Compound & Space group & System & Theory & Remark & Result \\
\hline
tetragonal (P42/nmc) HfO2 with Gd on 12.5% of the cation sites, Si on 6.25% of the cation sites and compensating vacancies on 3.12% of the O sites & - & stress-free, one quasi-random Hf26Gd4Si2O62 cell & r²SCAN+rVV10 & not checked against measurements; the tetragonal cell is distorted, and is tetragonal only on average & Hill bulk modulus 195 GPa; Hill shear modulus 82 GPa \\
the gas-phase ion-pair formation e⁻ + GeH3Ph → GeH2Ph⁺ + H⁻ + e⁻ & - & - & PBE0-D3(BJ)//ωB97X-D3(BJ) & not checked against measurements & thermochemical threshold energy at 0 K 9.57 eV \\
V_O defect in the interface region of a-Al₂O₃ on a-InGaZnO₄ & - & 2.4 Å into the amorphous InGaZnO4 from interface 1, total charge +2, reaction: H in the O vacancy + H on a nearby anion → the vacancy + H2 & r²SCAN + transition-state theory with a kT/h prefactor & one path at one site in one model; not checked against measurements & log10 of the zero-point-corrected reverse rate per second (at 125 °C) 10.7; log10 of the zero-point-corrected reverse rate per second (at 400 °C) 11.8 \\
low-cristobalite SiO₂ (101) facet terminated by single silanols at 4.9/nm² & - & C atom (in C4H11HfO3; bonded to 2 H, O and C; one of 2 alike) of the adsorbed product of the step O-Hf(OEt)3* + H2O → O-Hf(OH)(OEt)2* + EtOH (earlier: Hf(OEt)4 monomer binds at O-H and loses OEt as EtOH), adsorbed at an areal density of 0.61/nm² & HSE06 ΔSCF on r²SCAN+rVV10 geometries & its lab check passed, but had no case like this; the product may have lower forms & core-level C 1s binding energy (from the vacuum level of the adsorbate-free surface, calibrated to one measured line) 291.81 eV \\
beta-gallium sesquioxide & C2/m & F substitutional on O, threefold-coordinated O site with two octahedral Ga neighbors, +1 charge state, free-carrier scattering neglected, defect concentration 1 × 10²⁰ cm⁻³ & PBEsol (partly with r²SCAN force constants) + T-matrix and Boltzmann transport & the same calculation in r2SCAN missed its lab check on dopants that give free carriers; the defect's scattering is probably a little low; the longest shear waves are probably too slow & mean phonon-defect scattering rate (1 THz) 0.10 ns⁻¹ \\
SiI₃N(CH₃)₂* → SiI₂N(CH₃)₂* + I* on the Si-terminated tetragonal WSi₂(112) surface & - & - & rev-vdW-DF2 & not checked against measurements & reaction energy (each species adsorbed separately) -1.75 eV \\
monoclinic zirconium(IV) oxide & P2₁/c & Ag substitutional on Zr & G₀W₀@r²SCAN + r²SCAN relaxation energies & less sure for a partly filled d or f shell; the host's gap may be too narrow; not converged with the cell's size; not checked against measurements & transition level above valence band (-1/-2) 2.10 eV; transition level above valence band (-2/-3) 2.87 eV \\
rutile GeO2 & P42/mnm & F on O's site next to a vacancy of Ge, charge -2, spin 1/2, about Cs symmetry, nucleus: Ge with 6 O at 1.74 to 1.97 Å, 1.91 Å from the atom with the most spin & DD-PBE0 on HSE06 geometries & - & quadrupole coupling eQVzz/h of ⁷³Ge 35.7 MHz; net spin on the atom (in its Voronoi cell) -0.008 electrons \\
TaF_ads → Ta_ads + F_ads on TaSi₂(101̄2), Si-terminated & - & - & RPBE//rev-vdW-DF2 & this method puts whole depositions too far uphill & reaction energy (each species adsorbed separately) 1.37 eV \\
amorphous In-Zn oxide (In:Zn = 1:2) & - & O atom (bonded to 3 In and 1 Zn; 3.84 Å from the defect) at interstitial H (charge +1; as a hydroxyl; nearest metals Zn at 2.5 Å, Zn at 2.6 Å, In at 2.6 Å, In at 2.6 Å and Zn at 2.8 Å) & r2SCAN & not checked against measurements; a learned potential made the glass; without the cell's charged background, about 0.2 eV higher per unit of positive charge; with the core hole its sign may differ & initial-state O 1s binding-energy shift (relative to its element's mean in the defect-free film) 0.01 eV; initial-state O 1s binding-energy shift (relative to the same atom without the defect) 0.10 eV \\
reaction RhCl(CO)₂* + AlI₂* → Rh(CO)₂* + AlClI₂* on the Al/Rh-terminated RhAl(110) surface & - & - & harmonic transition-state theory on rev-vdW-DF2 & this method missed its lab check on barriers; a pose with a barely broken bond is lower; close to its periodic image, so may depend on the cell's size & log10 of the forward rate constant in s⁻¹ (200 °C, per site at unit coverages) 9.6; log10 of the forward rate constant in s⁻¹ (300 °C, per site at unit coverages) 10.2; log10 of the forward rate constant in s⁻¹ (400 °C, per site at unit coverages) 10.7; log10 of the backward rate constant in s⁻¹ (300 °C, per site at unit coverages) 2.9 \\
SiO2 on Si0.5Ge0.5(001) strained to Si & - & Si atom (bonded to 2 Si at 2.40 to 2.41 Å and 1 Ge at 2.42 Å; 0.0 Å from the defect's centre; 0.5 Å into the Si0.5Ge0.5 from the interface) at a Si dangling bond (backed by two Si and one Ge) (charge -1; 0.5 Å into the Si0.5Ge0.5 from the interface) in a stack & r²SCAN ΔSCF on HSE06 geometries & atoms' shifts narrowly missed their lab check; one small model of the interface; the alloy is an ordered stand-in; the frozen core made Si's shifts 12% too large in test molecules & core-level Si 2p binding-energy shift (relative to the same atom without the defect) -1.45 eV \\